{"compound": "GeLuNb", "space_group": "Pnma", "method": "DFT (r2SCAN)", "remark": "the magnetic order is undecided", "net spin moment [μ_B/atom]": 0.19}
{"compound": "YFe5", "space_group": "F-43m", "method": "DFT (r2SCAN)", "net spin moment [μ_B/atom]": 2.04}
{"compound": "Nb2O4Ti", "space_group": "Cm", "method": "r2SCAN+U", "net spin moment [μ_B/atom]": 0.02}
{"compound": "BaLaNbO5", "space_group": "Pna21", "method": "DFT (r2SCAN)", "net spin moment [μ_B/atom]": 0.00}
{"compound": "Eu2Se5Y2", "space_group": "I4/mmm", "method": "DFT (r2SCAN)", "remark": "the magnetic order is undecided", "net spin moment [μ_B/atom]": 1.51}
{"compound": "Hg4NaSbTe3", "space_group": "I-4c2", "method": "r2SCAN+rVV10", "net spin moment [μ_B/atom]": 0.00}
{"compound": "P2O5 (phosphorus(V) oxide)", "space_group": "Fdd2", "method": "r2SCAN+rVV10", "net spin moment [μ_B/atom]": 0.00}
{"compound": "CFeNb2", "space_group": "R-3m", "method": "DFT (PBEsol)", "net spin moment [μ_B/atom]": 0.00}
{"compound": "MoSr3Te5", "space_group": "P-1", "method": "r2SCAN+rVV10", "net spin moment [μ_B/atom]": 0.00}
{"compound": "Cu2GeO4", "space_group": "P42/mcm", "method": "r2SCAN+U", "net spin moment [μ_B/atom]": 0.00}
{"compound": "Al2N3Y", "space_group": "Cmc21", "method": "DFT (r2SCAN)", "net spin moment [μ_B/atom]": 0.00}
{"compound": "Ag2MgO2", "space_group": "Aem2", "method": "DFT (r2SCAN)", "net spin moment [μ_B/atom]": 0.00}
{"compound": "Co2RhSi", "space_group": "R-3m", "method": "DFT (r2SCAN)", "remark": "the magnetic order is undecided", "net spin moment [μ_B/atom]": 0.00}
{"compound": "IrRuSe4", "space_group": "Pnma", "method": "r2SCAN+rVV10", "net spin moment [μ_B/atom]": 0.00}
{"compound": "Bi4Se5", "space_group": "P-3m1", "method": "DFT (r2SCAN)", "net spin moment [μ_B/atom]": 0.00}
{"compound": "Ba4P4Si", "space_group": "P-421c", "method": "LAK", "net spin moment [μ_B/atom]": 0.00}